Computed values

## Hf$_2$Zr$_2$CN (Cmmm, no. 65), chlorine substitutional on nitrogen (ClN), 1 in 4
SevenNet-l3i5 (machine-learned potential) results
substitution energy: 2.25 eV

## L10 AuCu (P4/mmm), Pb substituting for Au, 1 in 16
DFT (PBEsol) results
remark: doubtful: two programs disagree under PBEsol
substitution energy: 0.99 eV

## TaCo2 (Fd-3m), Re substituting for Co, 1 in 16
DFT (PBEsol) results
substitution energy: 0.33 eV

## PdCuZnAl (P4mm), Li substituting for Zn, 1 in 8
DFT (PBEsol) results
substitution energy: -0.18 eV

## Cd$_4$Hg$_3$S$_5$Se$_2$ (Cm, no. 8), chlorine substitutional on selenium (ClSe) (next to 3 Cd and 1 Hg), 1 in 6
r2SCAN+SOC results
remark: doubtful: it includes the strain energy of another functional's geometry
substitution energy: -0.15 eV

## SrAg$_2$SiTe$_4$ (I222, no. 23), indium substitutional on silicon (InSi), 1 in 4
DFT (PBEsol) results
substitution energy: -0.44 eV

## stannite-type Cu$_2$ZnSiTe$_4$, arsenic substitutional on zinc (AsZn), 1 in 4
MACE-MPA-0 (machine-learned potential) results
substitution energy: 1.93 eV

## HfRuCoAl (F-43m, no. 216), gallium substitutional on aluminum (GaAl), 1 in 8
HSE06 hybrid DFT results
substitution energy: 0.52 eV

## AgGaSTe (I2$_1$2$_1$2$_1$, no. 24), selenium substitutional on tellurium (SeTe), 1 in 8
DFT (PBEsol) results
substitution energy: -0.47 eV

## La$_6$Sn$_2$NO (Fm-3m, no. 225), arsenic substitutional on nitrogen (AsN), 1 in 4
PET-OMAD-S (machine-learned potential) results
substitution energy: 2.23 eV

## Si$_5$C (Cm, no. 8), aluminum substitutional on silicon (AlSi) (site 3 of 10), 1 in 30
PET-MAD-S 1.6 (machine-learned potential) results
substitution energy: -0.17 eV

## NbRh$_4$Al$_5$ (P4/mmm, no. 123), titanium substitutional on niobium (TiNb), 1 in 4
DFT (PBEsol) results
substitution energy: -0.37 eV